First-principles data

| Formula | Space group | System | Method | Remark | Result |
|---|---|---|---|---|---|
| triclinic Bi4Ta2O11 | P-1, No. 2 | Ta_Bi, Wyck. 2i, x/a = 0.25, y/b = 0.87, z/c = 0.02 | r²SCAN with HSE06 band edges | further charges may be stable | zero phonon line (hole capture at charge +1) 3.02 eV; relaxation energy (hole capture at charge +1) 0.93 eV; mean phonon energy (hole capture at charge +1) 48 meV; lower bound on the Huang Rhys factor (hole capture at charge +1) 19.3; classical barrier to nonradiative capture (hole capture at charge +1) 1.18 eV; emission peak if radiative (hole capture at charge +1) 2.09 eV |
| orthorhombic MgNi2Sn2 | Pmmn, No. 59 | (100) slab, MgNi2Sn2-terminated, with MgNi2Sn2 beneath | DFT-r2SCAN | - | surface energy 1.12 J/m2 |
| tetragonal TlCdClF2 | P4mm, No. 99 | - | r²SCAN+rVV10 | - | energy above hull 62 meV/atom; cohesive energy 3.30 eV/atom; density 6.27 g/cm³; formation energy with spin-orbit coupling -1.902 eV/atom |
| α-aluminum oxide | R-3c, No. 167 | (V_Al + N_O) complex | DFT-HSE06 | N_O–v_Al can rearrange into a lower defect | transition level above valence band (0/-1) 2.50 eV; transition level below conduction band (0/-1) 5.60 eV; transition level above valence band (-1/-3) 3.02 eV; transition level below conduction band (-1/-3) 5.08 eV |